First-principles data

HSE06 hybrid DFT gives ScInSnAl [Pmmm] an elastic Debye temperature of 252.1 K.

DFT (PBEsol) predicts that Cd2Zn5Se7 [R3m] has an elastic Debye temperature of 238.1 K.

SevenNet-l3i5 (machine-learned potential) gives SrZnPd4 [Cmmm] an elastic Debye temperature of 256.6 K.

DFT-LDA gives InGa2P2Sb [Imm2, #44] an elastic Debye temperature of 307.9 K.

DFT (PBEsol) gives intermetallic FeIr2Al3 [P4/mmm, #123] an elastic Debye temperature of 489.7 K.

DFT (PBEsol) gives Hf2ZnN (hafnium zinc nitride) [R-3m, #166] an elastic Debye temperature of 360.2 K.

DFT (PBEsol) gives Pb5CdS6 (lead cadmium sulfide) [C2/m, #12] an elastic Debye temperature of 221.3 K.

DFT (PBEsol) predicts that CsRbLu2O4 (cesium rubidium lutetium oxide) [P-6m2, #187] has an elastic Debye temperature of 329.7 K.

DFT (PBEsol) predicts that BaZn2Al [R-3m] has an elastic Debye temperature of 238.7 K.

PET-OMat-S (machine-learned potential) predicts that In6P3SbAs2 [C2/m] has an elastic Debye temperature of 227.7 K.

PET-MAD-S 1.6 (machine-learned potential) gives InSnBr3 (indium tin bromide) [C2/m, #12] an elastic Debye temperature of 100.1 K.

MACE-MPA-0 (machine-learned potential) gives Ga2BAlN3As [Pm, #6] an elastic Debye temperature of 499.5 K.

DFT (PBEsol) predicts that intermetallic VZn2Ga [P4/mmm, #123] has an elastic Debye temperature of 457.7 K.

HSE06 hybrid DFT predicts that YNiAs (yttrium nickel arsenide) [P63/mmc, #194] has an elastic Debye temperature of 366.3 K.

r2SCAN meta-GGA predicts that α-CdSO4 (at 4 GPa) has an elastic Debye temperature of 387.8 K.

HSE06 hybrid DFT predicts that CaLuSeS [R3m] has an elastic Debye temperature of 332.8 K.

DFT-LDA gives Rb2ZnO2 (rubidium zinc oxide) [I4/mmm, #139] an elastic Debye temperature of 165.9 K.

HSE06 hybrid DFT gives intermetallic Ta2Pb [I4/mmm, #139] an elastic Debye temperature of 283.8 K.

SevenNet-l3i5 (machine-learned potential) gives intermetallic La6ZnGaIn4 [I4/mmm, #139] an elastic Debye temperature of 126.2 K.

DFT (PBEsol) gives intermetallic WRuAg2 [Amm2, #38] an elastic Debye temperature of 284.9 K.

r2SCAN meta-GGA gives Cs2RbRhF6 (cesium rubidium rhodium fluoride) [R-3, #148] (remark: doubtful) an elastic Debye temperature of 223.1 K.

DFT (PBEsol) predicts that YRuSi (yttrium ruthenium silicide) [P-6m2, #187] has an elastic Debye temperature of 261.0 K.

DFT (PBEsol) predicts that CsGaSbH [P3m1, #156] has an elastic Debye temperature of 202.3 K.

r2SCAN meta-GGA predicts that Ca2SrO3 (calcium strontium oxide) [P-3m1, #164] has an elastic Debye temperature of 569.0 K.